First-principles data

1. loss of H⁻ from RuH2Cl on gas-phase electron attachment to leave neutral RuHCl: r2SCAN-D4//ωB97X-D3(BJ) (remark: not checked against measurements; a species has a lower, rearranged form; a ground state's spin is unsure) thermochemical threshold energy at 0 K 1.90 eV
2. electron-induced cleavage of a free Ge(SH)4 molecule into neutral Ge(SH)3, the SH⁺ fragment ion and 2 outgoing electrons: r2SCAN-D4//ωB97X-D3(BJ) (remark: not checked against measurements) thermochemical threshold energy at 0 K 13.29 eV
3. gas-phase dissociative electron attachment e⁻ + AlH(nPr) → AlH + nPr⁻: r2SCAN-D4//ωB97X-D3(BJ) (remark: not checked against measurements) thermochemical threshold energy at 0 K 2.08 eV
4. loss of H⁻ from FeH2(CO)2 on gas-phase electron attachment to leave neutral FeH(CO)2: B2GP-PLYP-D3(BJ)//ωB97X-D3(BJ) (remark: not checked against measurements; a ground state's spin is unsure; spin-contaminated) thermochemical threshold energy at 0 K 2.22 eV
5. gas-phase dissociative ionization e⁻ + HfCl(NMe2)2 → Hf(NMe2)2⁺ + Cl + 2 e⁻: r2SCAN-D4//ωB97X-D3(BJ) (remark: not checked against measurements) thermochemical threshold energy at 0 K 11.04 eV
6. dissociative ionization of gaseous W(CO)5(NH3) to W(CO)4(NH3)⁺ + CO + 2e⁻ by electron impact: B2GP-PLYP-D3(BJ)//ωB97X-D3(BJ) (remark: not checked against measurements) thermochemical threshold energy at 0 K 9.40 eV
7. the gas-phase dissociative ionization e⁻ + IrHCl3 → IrCl3 + H⁺ + 2 e⁻: PBE0-D3(BJ)//ωB97X-D3(BJ) (remark: not checked against measurements) thermochemical threshold energy at 0 K 16.23 eV
8. gas-phase dissociative ionization e⁻ + TMCTS → C3H13O4Si4 (SMILES C[SiH]1O[SiH]O[SiH](C)O[SiH](C)O1) + CH3⁺ + 2 e⁻, parent molecule: 2,4,6,8-tetramethylcyclotetrasiloxane: PBE0-D3(BJ)//ωB97X-D3(BJ) (remark: not checked against measurements) thermochemical threshold energy at 0 K 13.90 eV
9. e + CH2BrI → H + CHBrI+ + 2e (dissociative ionization, gas phase): CCSD(T)//ωB97X-D3(BJ) thermochemical threshold energy at 0 K 12.00 eV
10. gas-phase ion-pair formation e⁻ + NiCpH → NiH⁺ + Cp⁻ + e⁻: ωB97M-V//ωB97X-D3(BJ) (remark: not checked against measurements; unsure, as CCSD(T) disagrees) thermochemical threshold energy at 0 K 9.51 eV
11. electron-impact fragmentation of TeF2 gas into the cation TeF⁺ and the atomic anion F⁻: ωB97M-V//ωB97X-D3(BJ) (remark: not checked against measurements) thermochemical threshold energy at 0 K 9.47 eV
12. loss of I⁻ from C2F3I on gas-phase electron attachment to leave neutral C2F3, parent molecule: trifluoroiodoethylene: PBE0-D3(BJ)//ωB97X-D3(BJ) (remark: not checked against measurements) thermochemical threshold energy at 0 K -0.10 eV
13. gas-phase dissociative ionization e⁻ + Si(OH)2(OMe)2 → Si(OH)(OMe)2 + OH⁺ + 2 e⁻: r2SCAN-D4//ωB97X-D3(BJ) (remark: not checked against measurements) thermochemical threshold energy at 0 K 18.61 eV
14. gas-phase dissociative electron attachment e⁻ + InMeF → InMe⁻ + F: B2GP-PLYP-D3(BJ)//ωB97X-D3(BJ) (remark: not checked against measurements) thermochemical threshold energy at 0 K 3.49 eV
15. gas-phase dissociative ionization e⁻ + In(MeCp)Me2 → In(MeCp)Me⁺ + CH3 + 2 e⁻: ωB97M-V//ωB97X-D3(BJ) (remark: not checked against measurements) thermochemical threshold energy at 0 K 8.22 eV
16. e + RuCl(CO) → Cl + Ru(CO)+ + 2e (dissociative ionization, gas phase): CCSD(T)//ωB97X-D3(BJ) (remark: not checked against measurements; a ground state's spin is unsure) thermochemical threshold energy at 0 K 11.16 eV